Simulation summary

| compound | space group | system | method | remark | result |
|---|---|---|---|---|---|
| Ca-doped tetragonal (P42/nmc) Hf0.5Zr0.5O2 with Ca on 3.12% of cation sites and compensating vacancies on 1.56% of O sites | - | epitaxially strained to the (111) plane of the polar phase at +1% biaxial strain, in its own lowest-energy orientation, single Zr16Hf15CaO63 SQS | r2SCAN+rVV10 | - | effective coordination number of O 3.3; average bond length lav of O 2.143 Å |
| Rh(CH2CHCH2)(CO)2 + Si2H6 → Rh(SiH3)(CO)2 + SiH3CH2CHCH2 (silylation, gas phase) | - | - | PBE0-D3(BJ)//ωB97X-D3(BJ) | not checked against measurements | H(TS) − ΣH(isolated starting reactants) at 298 K for step 2 of 2 on the singlet path 15.7 kJ/mol |
| Gd-doped tetragonal (P42/nmc) ZrO2 with Gd on 6.25% of cation sites and compensating vacancies on 1.56% of O sites | - | epitaxially strained to the (111) plane of the polar phase at -1% biaxial strain, in its own lowest-energy orientation, single Zr30Gd2O63 SQS | r2SCAN+rVV10 | - | mean Gd charge state from Bader partitioning, positive for electron loss 2.22 e; mean Zr charge state from Bader partitioning, positive for electron loss 2.69 e; mean O charge state from Bader partitioning, positive for electron loss -1.35 e |
| reaction in water of the HF2⁻ anion with the silicon nitride model compound Si(NHSiH3)2(OH)-NHSiH3 to break the Si–N bond | - | 3 extra explicit H2O, [etchant] = 1 M, associative pathway | ωB97M-V/C-PCM//B3LYP-D4 | this method missed its lab check | reactant-complex free energy at 25 °C, referenced to the free reactants 20.5 kJ/mol; relative Gibbs energy of TS1 (Si-F formation, 25 °C, separated reactants taken as zero) 60.6 kJ/mol; Gibbs free energy of the first intermediate (adduct) relative to the separated reactants at 25 °C 27.3 kJ/mol; TS2 free energy vs. free reactants (2 H transfers, 25 °C) 54.8 kJ/mol; ΔG of the second intermediate vs. separated reactants (adduct, 25 °C) 7.1 kJ/mol; free energy at 25 °C of the third activated complex (cleavage of the Si-N bond) with the separated reactants taken as zero 12.0 kJ/mol |
| Cu_3 on clean α-MoO3(010) | - | lowest-energy structure lying parallel to the surface | r2SCAN+rVV10 | may include a change of the surface itself | minimum intra-cluster Cu-Cu bond length 2.66 Å; shortest distance to a surface O atom 1.82 Å; net atomic charge summed over the cluster, Bader method 2.19 e; net spin magnetization of the cluster by Hirshfeld partitioning 0.0 μB; adhesion energy from a single-point free-cluster reference at the supported geometry (positive if bound) 6.34 eV |
| amorphous indium gallium zinc oxide (In:Ga:Zn = 4:1:1 in atomic ratio) with interstitial hydrogen | - | 174-atom supercell, sample 2 | HSE06 (relaxed in HSE06) + transition-state theory with r2SCAN prefactors | a learned potential made the glass; the activation energy is too high, to judge by measurements | activation energy of the defect's diffusivity at charge +1, 100 to 400 °C 1.23 eV; log10 of the Arrhenius prefactor of the diffusivity in cm²/s for charge +1 between 100 and 400 °C -1.7 |
| Ag monomer on bare TiC(100) | - | unreacted adsorbed state | RPBE | the same calculation in r2SCAN+rVV10 missed its lab check | adatom binding energy Eb, free-atom reference (positive = bound) 1.02 eV |
| 4H-SiC | P63mc | interstitial Ti, 4H polytype, charge +2, spin 1, about C3v symmetry, nucleus: Si with 4 C at 1.84 to 1.97 Å and 1 Ti at 2.52 Å, 2.52 Å from the atom with the most spin, mean of 3 alike | HSE06 hybrid DFT | the isotropic part lacks core polarization | ²⁹Si principal hyperfine coupling constant (smallest in magnitude) 8.82 MHz; middle principal silicon-29 HFC value by magnitude 9.03 MHz; largest-magnitude principal component of A(²⁹Si) 9.76 MHz |
| cubic boron monoarsenide | #216 | Si interstitial defect, defect charge of +2 | r2SCAN meta-GGA | - | Si–B distance to the 4 nearest B neighbors 2.08 Å; force constant k of the Si–B stretch (4 nearest B atoms) 5.1 eV/Å²; Si–As distance to the 6 nearest As neighbors 2.56 Å; force constant k of the Si–As stretch (6 nearest As atoms) 5.6 eV/Å² |
| the reaction CHCHCHCCH* → CHCCH* + C2H2* on Si-terminated TaSi2(10-12) | - | - | rev-vdW-DF2 | this method missed its lab check | activation barrier relative to the adsorbed reactant 0.94 eV |
| bixbyite yttrium sesquioxide | - | oxygen divacancy, charge +1, spin 1/2, about C2 symmetry, nucleus: Y with 5 O at 2.21 to 2.29 Å, 4.15 Å from the atom with the most spin, mean of 2 alike | r2SCAN on HSE06 geometries | hardly checked against measurements for such a metal; the orbital term is left out, and may be large; the isotropic part lacks core polarization | isotropic part of the ⁸⁹Y hyperfine tensor -18.6 MHz; ⁸⁹Y dipolar hyperfine coupling constant T (A∥ = A_iso + 2T) -3.35 MHz |
| wurtzite GaN | P63mc | B on Ga's site next to interstitial N, charge +2, spin 1/2, about Cs symmetry, nucleus: Ga with 4 N at 1.93 to 1.95 Å, 4.98 Å from the atom with the most spin | HSE06 hybrid DFT | the isotropic part lacks core polarization | A_iso(⁶⁹Ga) 6.82 MHz; dipolar hyperfine coupling T(⁶⁹Ga) (A∥ = A_iso + 2T) 0.60 MHz |
| H/Si(110) at 1 ML coverage (one H atop each surface Si) | - | band of the antisymmetric C-H stretch of CH3 bonded to Si (6 modes per cell) at the reacting site after the step Si-H* + SiMe3(NMe2) → Si-SiMe3* + HNMe2, 1.3 nm² per periodic cell | r2SCAN+rVV10 | not checked against measurements; this method's intensities are noisy on Si and Ge, and weak ones by twofold or more; the product may have lower forms | integrated IR absorption intensity per cell, polarised along the surface normal 28 km/mol |
| tetragonal-phase HfO2 with space group P42/nmc | - | film constrained in plane to the (011) net of the polar phase, biaxially strained by -3%, in its own energetically favored orientation | DFT-LDA | the same calculation in r2SCAN+rVV10 missed its lab check; the tetragonal cell is distorted, and is tetragonal only on average | ΔE relative to the polar Pca2_1 film -37.6 meV per formula unit |
| TaAs | I41md | free-standing 0.6 nm diameter [110] nanowire, 8 atoms per repeat, as Ta4As4, 300 K, current along the wire | PBEsol on rescaled r2SCAN geometries | not checked against measurements; partly reconstructed from the ideal cut | ballistic conductance G with a rigid -0.2 eV shift of the Fermi level 3.04 G₀; ballistic conductance G with a rigid -0.1 eV shift of the Fermi level 3.00 G₀; ballistic conductance G with a rigid +0.1 eV shift of the Fermi level 2.99 G₀; ballistic conductance G with a rigid +0.2 eV shift of the Fermi level 2.81 G₀ |
| iPr-dad adsorbed on Ni/Si-terminated NiSi(111) | - | iPr-dad: 1,4-diisopropyl-1,4-diazabutadiene | rev-vdW-DF2 | the surface itself rearranges | minimum bond length from adsorbed-species nitrogen to surface silicon 1.76 Å; minimum bond length from adsorbed-species carbon to surface silicon 1.94 Å; minimum bond length from adsorbed-species nitrogen to surface nickel 2.16 Å; d_max(C-C) within the adsorbate 1.56 Å; d_max(C-N) within the adsorbate 1.51 Å |